H_i in a-In-Sn-Zn-O (In:Sn:Zn = 3:1:2), average over sites, Fermi energy at the conduction band bottom, with respect to ½H2 by HISS (remark: a learned potential made the glass; not checked against measurements; some of its traps are shallow in r2SCAN, and may ionise in a larger cell) => formation energy (charge -1) 0.45 eV
gallium nitride [P6_3mc, No. 186], gallium recoil atom, wz, primary knock-on atom with 4 N neighbours, 192 atoms, T = 0 K, launched along [-0.7 1 -0.3 0.12], 50° off a bond, passing 0.8 Å from the Ga atom 3.1 Å downrange, one run at E_PKA = 35.7 eV by r2SCAN molecular dynamics => kinetic energy of the struck atom (at 5.66 fs) 33.44 eV, kinetic energy of the struck atom (at 7.95 fs) 31.73 eV, kinetic energy of the struck atom (at 11.46 fs) 28.99 eV, kinetic energy of the struck atom (at 17.65 fs) 22.25 eV, kinetic energy of the struck atom (at 26.18 fs) 11.78 eV, kinetic energy of the struck atom (at 38.89 fs) 7.35 eV
elementary step SiH2Cl2* → SiH2Cl* + Cl* on the Si termination of NbSi2(10-12) at 6.5 nm⁻² Br precoverage, surface cell area 1.53 nm² by rev-vdW-DF2 (remark: not checked against measurements; the surface itself rearranges; an adsorbed state may be short-lived) => reaction energy (each species adsorbed separately) 0.37 eV
non-crystalline SiO2 with 2.1 O–Si(CH3)3 and 2.1 OH per nm², recoil ejection of Si(CH3)3 from the surface, 11.59 eV of recoil energy imparted along the outward normal to the entire Si(CH3)3 moiety, attached via 1 Si–O bond with its Si lying 2.09 Å beneath the topmost atom, 1.45 nm² simulation cell, 0 K, single run by r2SCAN molecular dynamics (remark: a learned potential made the glass) => rise of the Si(CH3)3 (at 104.8 fs) 3.51 Å, rise of the Si(CH3)3 (at 133.3 fs) 4.02 Å
monoclinic HfO2(001) after amination, with bridge-bonded NH2 at 3.8 nm⁻² and bridge-bonded OH at 3.8 nm⁻², F atom (in F5Mo; bonded to Mo; F-Mo 1.88 Å; one of 4 alike) of reacted MoF6 (split into F5Mo (on O) and F (on Hf)), at a coverage of 0.95/nm² by r2SCAN+rVV10 (remark: the surface is metastable, as it has a lower form; other products may be lower) => height above the adsorbate-free surface's top heavy atom 1.8 Å
aqueous [WF2(OH)3(H2O)]⁻, octahedral, triplet by B3LYP-D4/C-PCM with no outer waters => highest harmonic wavenumber 3820 cm-1
non-crystalline Hf0.5Zr0.5O2 layer over a non-crystalline SiO2 underlayer, Zr atom (bonded to 6 O at 1.92 to 2.25 Å; 2.2 Å from the defect's centre; 4.7 Å into the amorphous Hf0.5Zr0.5O2 from the other interface) at an O vacancy (charge +2; 5.6 Å into the amorphous Hf0.5Zr0.5O2 from the interface) in a stack by HSE06 ΔSCF (remark: atoms' shifts narrowly missed their lab check; one small model of the interface; includes a wider rearrangement of the stack) => core-level Zr 3d binding-energy shift (relative to the same atom without the defect) 0.51 eV
bare GaAs(110), reaction H2S → SH* + H* (dissociative adsorption), 1.35 nm² cell by RPBE//r2SCAN+rVV10 (remark: r2SCAN+rVV10 missed its lab check on barriers) => activation barrier (from the adsorbed state) 0.95 eV, transition-state energy (relative to the separated reactants) 0.71 eV, reverse barrier 1.03 eV
shorted capacitor of wurtzite Al0.67Sc0.33N (0001) on Mo(110) and under Ti-ended TiN(111), 8 cation planes thick, ordered alloy with zigzag chains of the rarer cation, bcc Mo and rock-salt TiN strained to fit the film, abrupt single-domain model, polarized away from the top interface by LDA on r2SCAN+rVV10 geometries (remark: not checked against measurements; the top electrode is strained by up to 5.6%) => out-of-plane electric field in the film (negative if it opposes the polarization) 3.7 MV/cm
isolated Al2O3(-201) slab of 6 cation layers built from the θ phase (C2/m), Miller indices referred to a 11.8 × 2.9 × 5.6 Å cell, 2×1 surface cell, 2 H2O adsorbed per 41 Å² cell on each surface by LDA on r2SCAN+rVV10 geometries (remark: the same calculation in r2SCAN+rVV10 missed its lab check) => surface energy (mean of both faces, relative to the crystal and free H2O at 0 K) -0.17 J/m2, energy change from the bare film (per H2O taken up, negative if favorable) -2.076 eV
Ti3AlC(001)/m-HfO2(001)/Ti3AlC(001) stack, O atom (bonded to 4 Hf at 2.11 to 2.37 Å; 3.7 Å from the defect's centre; 4.3 Å into the monoclinic HfO2(001) from the electrode's outer plane) at H on O's site (1.6 Å into the monoclinic HfO2(001) from the electrode's outer plane) in a stack by r2SCAN ΔSCF (remark: atoms' shifts narrowly missed their lab check; one small model of the interface; the stack's own moments are left out) => core-level O 1s binding-energy shift (relative to the same atom without the defect) -0.38 eV
OH-terminated bixbyite In2O3(111) with a bridging OH density of 3.4 nm⁻², N atom (in C8H24N4Ta; bonded to 2 C and Ta; accepting an H bond from O; one of 2 alike) of the adsorbed product of the step O-H* + Ta(NMe2)5 → O-Ta(NMe2)4* + HNMe2, at a coverage of 0.56/nm² by PBEsol ΔSCF on r2SCAN+rVV10 geometries (remark: not checked against measurements; the product may have lower forms) => core-level N 1s binding-energy shift (relative to N bonded to 2 C and Ta in gaseous Ta(NMe2)5, a mean over 5 such atoms) -0.55 eV
gaseous SnMeF, name: fluoro(methyl)tin by binary-encounter-Bethe (BEB) theory on G0W0 levels//ωB97X-D3(BJ) (remark: this method missed its lab check) => peak total electron-impact ionization cross section 8.43 Å²
shorted metal/Zn0.67Mg0.33O/metal structure ((0001)-oriented wurtzite film, Hf(0001) electrodes), monodomain ordered-alloy slab of 8 cation planes, minority cations forming zigzag chains, hcp Hf strained to be commensurate with the slab by r2SCAN+rVV10 (remark: not checked against measurements; an interface reacted; a band edge is near the Fermi level in r2SCAN+rVV10, so carriers may spill into the film) => out-of-plane zero-field polarization of the structure in the film's middle (counted from the layered hexagonal structure) 83.0 μC/cm², electric displacement field in the film's middle 83.5 μC/cm²
reaction MoCl5(g) + 9 SiH2I2(g) → MoSi2(s) + 9/2 SiI4(g) + 5/2 SiCl2(g) + 9 H2(g) by CCSD(T) with measured sublimation enthalpies and rev-vdW-DF2's formation energy of the solid => reaction enthalpy at 298 K -2.92 eV
clean Au(111) surface after uptake of 10.3 O atoms/nm², 0.87 nm² surface cell by r2SCAN+rVV10 (remark: a rebuilt layer, which a real surface needn't reach; from a provisional projection) => mean O-Au ICOHP (added O bonded to 3 Au) -2.92 eV, mean O-Au bond order ICOBI (added O bonded to 3 Au) 0.40
RhAl [Pm-3m], Y migration by the vacancy mechanism, on Al's site, paired with a vacancy of Al by RPBE on r2SCAN geometries (remark: not checked against measurements; an upper bound; activation energies built on it missed their lab check) => migration barrier (in all three dimensions) 1.78 eV, top of the highest hop in which the guest moves (above the lowest guest-vacancy pair) 1.34 eV
amorphous In-Zn oxide (In:Zn = 5:1), Zn atom (bonded to 4 O at 1.89 to 2.15 Å), defect-free, quenched sample 5 by r2SCAN with semicore states (remark: such values missed their lab check; a learned potential made the glass) => quadrupole coupling C_Q of ⁶⁷Zn 24.2 MHz
one Mn atom on free-standing pristine monolayer 1H-WSe2, at 4% biaxial tension, where it lands by r2SCAN+rVV10 (remark: the spin state depends on the k-mesh) => Hirshfeld moment of Mn 5.40 μB, net spin moment 5 μB
zinc-blende cadmium telluride, P_Te-P_Te complex, charge +2, C1 symmetry, local vibrational mode: the 6th highest of 7 found about its light atoms by r2SCAN meta-GGA => share of the mode's kinetic energy (on one of the defect's two P) 0.21, share of the mode's kinetic energy (on the other of the defect's two P) 0.20, share of the mode's kinetic energy (on a Cd 2.55 Å from the defect's P) 0.19, share of the mode's kinetic energy (on a nearby Te, the higher in share of 2 such) 0.11, share of the mode's kinetic energy (on a nearby Te, the lower in share of 2 such) 0.07, share of the mode's kinetic energy (on a Cd 2.73 Å from the defect's P) 0.06
Zr in place of one N atom 0.8 Å below the N-terminated ε-TaN(10-11) surface, Zr relaxes off the site by RPBE on rescaled rev-vdW-DF2 geometries (remark: the same calculation in rev-vdW-DF2 missed its lab check on pure metals) => substitution energy (Zr taken from solid Zr, N returned to gaseous NH3 minus 3/2 H2) 1.48 eV
Si(110) with a monolayer of H (one on each outermost Si atom), etch step (*Si)(*SiH)Si(OH)2 + H2O(g) + H2O(g) → (*SiH)Si(OH)3 + *SiH + H2O(g) (H2O breaking the Si-Si back bond, with a second H2O as the proton's relay; once the site has reacted with 1 H2O), 1.25 nm² surface cell by r2SCAN+rVV10 (remark: the relay never takes the proton; the saddle covers only a later part of the step) => change in the cell's outward dipole (at the transition state, from the surface before the step) 0.10 e Å
gaseous Mg(SiMe3)Cl, name: chloro(trimethylsilyl)magnesium by ωB97X-D3(BJ) => Hirshfeld charge on the Mg atom 0.53 e, Hirshfeld charge on the trimethylsilyl ligand -0.14 e, Hirshfeld charge on the Cl atom -0.39 e
polar Pca2₁ HfO2 containing Y on 6.25% of cation sites together with compensating O-site vacancies on 1.56% of O sites, uniform cation-plane-crossing switching path through Pbcm (oxygen crosses), (111) film, ε_biax = -2%, one quasirandom Hf30Y2O63 cell by GGA-PBEsol (remark: not checked against measurements) => switching barrier 152.4 meV per formula unit, energy of the reversed state relative to the start, with the dopants left in place 8.7 meV per formula unit, spontaneous polarization (half the charge switched along c) 66.2 μC/cm²
B diffusion in bulk Ru by GGA-PBEsol (remark: the same calculation in r2SCAN missed its lab check) => energy of the substitutional B above the most stable state of B there 1.00 eV, energy of the interstitial B above the most stable state of B there 0.00 eV
the reaction SiH3Cl* → SiH2Cl* + H* on Si-terminated tetragonal WSi2(112) precovered with 6.4 Br per nm², 1.24 nm² cell by optB88-vdW//rev-vdW-DF2 (remark: the same calculation in rev-vdW-DF2 missed its lab check on clean surfaces' barriers; the layer has a lower arrangement that the search missed; the surface itself rearranges; the layer rearranges into a higher form than its reference, and a lower one may exist) => energy of the transition state relative to the gas-phase reactant 0.89 eV
the aqueous conversion of [Ti(C10H14N2O8)(H2O)2]²⁺ (dodecahedral, singlet, ligand bound by 2 amine N and 4 carboxyl O, protonated at carboxyl O ×2) to [TiO(C10H16N2O8)]²⁺ (capped trigonal prismatic, singlet, ligand bound by 2 amine N and 4 carboxyl O, protonated at carboxyl O ×4), balanced by liquid water; ligand, in any protonation state: ethylenediaminetetraacetate by PBE0-D3(BJ)/SMD//B3LYP-D4 with no outer waters (remark: not checked against measurements) => standard Gibbs energy change at 25 °C 10.0 kJ/mol
amorphous InGaZnO4, Zn atom (neighbours O at 1.99, 2.00 and 2.00 Å; nearest metal Zn at 2.70 Å; 1.91 Å from the defect) with the most spin in its sphere at an O vacancy holding one H (charge 0; as H on metal; the missing O was bonded to 1 Ga and 3 Zn; nearest metals Zn at 1.7 Å, Zn at 1.9 Å, Ga at 2.1 Å, Zn at 2.2 Å and In at 3.4 Å) by r2SCAN meta-GGA (remark: not checked against measurements; a learned potential made the glass; it may ionize in a larger cell; the isotropic part lacks core polarization; this form is never the stable one in HSE06) => isotropic ⁶⁷Zn hyperfine coupling 385 MHz, principal ⁶⁷Zn hyperfine value (smallest in size) 375 MHz, principal ⁶⁷Zn hyperfine value (middle in size) 376 MHz, principal ⁶⁷Zn hyperfine value (largest in size) 404 MHz
Ruddlesden-Popper Sr5Ti4O13 with 1 Hf for Ti in 2 formula units, stress-free, space group C2, the ideal Ruddlesden-Popper cell's axes a ≤ b by r2SCAN+rVV10 (remark: this method missed its lab check; functionals disagree on whether it's polar) => soft-mode frequency along a 36 cm-1, soft-mode frequency along b 35 cm-1, soft-mode frequency along c 118 cm-1, soft-mode share of the ionic permittivity along a 0.52, soft-mode share of the ionic permittivity along b 0.50, soft-mode share of the ionic permittivity along c 0.12
wurtzite-type Al0.75Y0.25N(0001) capacitor with N-terminated ZrN(111) electrodes at zero bias, 8 cation planes across the film, ordered cation sublattice with zigzag chains of the minority species, film's in-plane lattice imposed on NaCl-type ZrN, no domain walls by r2SCAN+rVV10 (remark: not checked against measurements) => mean out-of-plane polar cation-anion offset in the bulk 0.57 Å
decomposition of adsorbed Si2Cl6 to adsorbed SiCl2SiCl3 and adsorbed Cl on silicon-terminated C54 TiSi2(111) with 5.1 preadsorbed iodine atoms per square nanometer, surface cell area 1.36 nm² by rev-vdW-DF2 (remark: this method missed its lab check on clean surfaces' barriers; the layer rearranges into a higher form than its reference, and a lower one may exist; only an estimate, as no saddle converged) => activation barrier from the adsorbed reactant 2.34 eV, energy of the transition state relative to the gas-phase reactant 1.85 eV
bixbyite scandium oxide, C_i, in the lowest-lying minimum on its diffusion path by r2SCAN meta-GGA (remark: a rival form or path lies close; not checked against measurements) => lowest principal value of the elastic dipole (positive if it expands the crystal) (charge -2, Fermi level at the valence band top) 8.3 eV, middle principal value of the elastic dipole (positive if it expands the crystal) (charge -2, Fermi level at the valence band top) 9.3 eV, highest principal value of the elastic dipole (positive if it expands the crystal) (charge -2, Fermi level at the valence band top) 22.0 eV